First-principles data

Measurements on Y(OH)3 (hexagonal, P63/m) find a density of 3.81 g/cm³. r2SCAN+rVV10 predicts that Y(OH)3 (space group Pmn21) has a density of 3.63 g/cm³ and a cohesive energy of 4.95 eV/atom.